Task: estimate the PBEsol result for RuPt6Ni (space group P4/mmm) (on the lattice of RuIr6Ni).
Answer: B_0 371 GPa

Task: estimate the HSE06 result for Pb2CoNbO6 (space group Fm-3m).
Answer: calculated energy band gap 2.70 eV

Q: What does r2SCAN give for BaTl2Se2O8 (space group R-3m)?
A: The G_VRH is 9.88 GPa, the isotropic Young's modulus in the Voigt–Reuss–Hill (VRH) scheme is 27.31 GPa, the elastic constant C11 is 50.58 GPa, the elastic constant C12 is 39.52 GPa and the elastic constant C13 is 28.16 GPa.

Task: estimate the LDA result for InAl4Sb2As3 (space group I-4m2).
Answer: V/N 25.7 Å³ per atom

Q: What does PBEsol give for RbNiO6I (space group P312)?
A: The E_form is -0.87 eV atom⁻¹.

Q: What does MS1 give for BiCN2F (space group Cmcm)?
A: The electron effective mass m* is 0.56 m₀.

Q: What does PBEsol give for Zr3SiP (space group Cmcm)?
A: The B_0 is 125 GPa.

Task: estimate the PBEsol result for Pt4SiGe3 (space group Pm) (-2% biaxial strain in the (100) plane).
Answer: V/N 15.6 Å³ per atom

Task: estimate the HSE06 result for CeWO4 (space group C2/c).
Answer: maximum site-projected spin moment 0.942 Bohr magnetons

Task: estimate the PBEsol result for CrNb2AlC3 (space group R3m).
Answer: crystal density 6.529 g/cm^3, mean NN distance 2.052 Å, unit-cell parameter a 3.229 Å, unit-cell edge length c 25.42 Å and mean Cr-site bond distance (CN = 3) 1.865 Å

Task: estimate the r2SCAN result for InGa2NAsP (space group Pm) (Pm order with 56% unlike pairs).
Answer: E_form -0.32 eV atom⁻¹

Q: What does OFR2 give for Pd3PtCu4 (space group Im-3m)?
A: The density of states within about 0.4 eV of the Fermi energy is 1.140 states/eV per atom.

Q: What does PBEsol give for Na2LaInSe4 (space group P2/m)?
A: The E_form is -1.21 eV atom⁻¹.

Q: What does PBEsol give for ordered Zr0.5Ti0.5MoSi (space group Pmn2_1)?
A: The density of states within about 0.4 eV of the Fermi energy is 0.507 states/eV per atom, the G_VRH is 105.4 GPa, the isotropic Young's modulus in the Voigt–Reuss–Hill (VRH) scheme is 267.6 GPa, the ν_H is 0.270, the longitudinal acoustic velocity (polycrystalline average) is 6.998 km s⁻¹ and the speed of sound (shear waves, polycrystal) is 3.930 km s⁻¹.

Task: estimate the WC result for PtNi4 (space group I4/m).
Answer: density of states within about 0.2 eV of the Fermi energy 1.478 states/eV per atom, spin polarization near the Fermi level -72.46 % and maximum site-projected spin moment 0.662 Bohr magnetons

Q: What does r2SCAN give for MgSc2Pb2 (space group P4/mbm)?
A: The density of states within about 0.2 eV of the Fermi energy is 0.422 states/eV per atom.

Task: estimate the HSE03 result for CrRuPd6 (space group P4/mmm).
Answer: calculated energy band gap 0.00 eV

Task: estimate the MS-PBEl result for Mg4La2AuAg (space group Pm).
Answer: density of states within about 0.4 eV of the Fermi energy 0.629 states/eV per atom

Task: estimate the vdW-DF-cx result for ordered NiPdSb0.5As0.5 (space group P4mm) (remark: doubtful: it includes the strain energy of another functional's geometry).
Answer: E_form -0.21 eV atom⁻¹

Task: estimate the r2SCAN result for Zr2CoNi3Ge3 (space group Amm2) (+1% biaxial strain in the (001) plane).
Answer: V/N 14.3 Å³ per atom

Task: estimate the HSE06 result for ErPdAs (space group F-43m) (on the lattice of ErPdSb).
Answer: density of states within about 0.2 eV of the Fermi energy 0.009 states/eV per atom and maximum site-projected spin moment 2.985 Bohr magnetons

Task: estimate the r2SCAN result for CuGeO3 (space group P21/c) (+3% biaxial strain in the (001) plane, other dimensions held).
Answer: mean NN distance 1.852 Å, smallest first-neighbour distance of oxygen 1.800 Å and longest O–neighbour distance in the first coordination sphere 2.230 Å

Task: estimate the HSE12s result for Hf5Sb4 (space group I4/m).
Answer: calculated energy band gap 0.00 eV

Q: What does PET-OMat-S (machine-learned potential) give for Li2SrGeSe4 (space group I-42m)?
A: The E_form is -1.13 eV atom⁻¹.

Q: What does PET-OMat-S (machine-learned potential) give for Ti3IrN (space group Pm-3m)?
A: The B_0 is 200 GPa.

Task: estimate the EAM (force field) result for Ti (space group Fm-3m).
Answer: B_0 99 GPa
When Ti (phase not stated) is measured, the bulk modulus is 109.4 GPa (100 K, isothermal).

Q: What does r2SCAN give for ordered Mg0.75Cd0.25TiN2 (space group P1)?
A: The hole conductivity effective mass (directional harmonic mean) is 0.958 m₀.

Task: estimate the PET-OMat-S (machine-learned potential) result for ZnNi3S4 (space group P-43m).
Answer: G_VRH 19.54 GPa, isotropic Young's modulus in the Voigt–Reuss–Hill (VRH) scheme 50.50 GPa, elastic constant C11 71.75 GPa, elastic constant C12 24.95 GPa, elastic constant C44 17.32 GPa and ν_H 0.292

Task: estimate the PET-OMat-S+D3(BJ) (machine-learned potential) result for CaGa2SSe3 (space group P1).
Answer: G_VRH 14.62 GPa, isotropic Young's modulus in the Voigt–Reuss–Hill (VRH) scheme 37.55 GPa, ν_H 0.284, longitudinal acoustic velocity (polycrystalline average) 3.359 km s⁻¹, speed of sound (shear waves, polycrystal) 1.845 km s⁻¹ and θ_D^el 210.1 K

Task: estimate the MACE-MPA-0 (machine-learned potential) result for Ti5Mo4Ni (space group P4/mmm).
Answer: E_form -0.13 eV atom⁻¹

Q: What does SCAN give for Mg2BeCd2HgSe6 (space group Pm)?
A: The V/N is 25.7 Å³ per atom.

Task: estimate the HSEsol result for PbGe4O9 (space group C2).
Answer: calculated energy band gap 5.24 eV